the reaction N2H4* → 2 NH2* on Ru(10-15) precovered with 1.2 dmpd per nm² (1.69 nm² cell, dmpd: 2,4-dimethylpentadienyl) was studied in RPBE//rev-vdW-DF2 (remark: any barrier to entering the layer is left out), where its TS energy vs. gas-phase reactant equals -0.40 eV.

the decomposition of *HCOOH to *HCO and *OH on CO-modified Mo(110) (CO coverage 10.7 nm⁻²) (1.12 nm² cell) was studied in optB88-vdW//rev-vdW-DF2 (remark: the same calculation in rev-vdW-DF2 missed its lab check on clean surfaces' barriers; the barrier may be too high, as the path starts above the reactants' lowest state; any barrier to entering the layer is left out), where its TS energy vs. gas-phase reactant equals 0.14 eV.